Computed values

In2B4PSb5 (P3m1), +1.5% biaxial strain in the (0001) plane, other dimensions held | HLE17 | density of states within about 0.4 eV of the Fermi level: 0.344 states/eV per atom
Mg1 S3 Se2 Zn4 (#160) | PBEsol | elastic constant C33: 122.0 GPa | elastic constant C44: 23.11 GPa | Poisson's ratio (Hill average): 0.321 | longitudinal speed of sound in a polycrystal: 4.970 km/s | transverse speed of sound in a polycrystal: 2.554 km/s | elastic Debye temperature: 308.1 K
MnFe6Al5 (Cmmm) | r²SCAN | net magnetic moment: 0.99 μB per atom
cadmium diiodide, ultrathin sheet | PBEsol | electron affinity: 3.83 eV
butter of arsenic (#148), at 4 GPa | G0W0+BSE | binding energy of the lowest direct exciton: 0.670 eV | energy of the lowest bright exciton: 4.703 eV | refractive index at 589 nm with excitons: 2.134
Ca2CoPtN (P4/mmm) | HSEsol | bulk modulus: 101 GPa
SrSbVO5 (P-1), -3% biaxial strain in the (100) plane | LDA | hole mass (harmonic mean over directions): 1.517 m_e
Al3 As7 Ga4 (#5), C2 order with 62% unlike pairs | mBJ | calculated band gap: 2.04 eV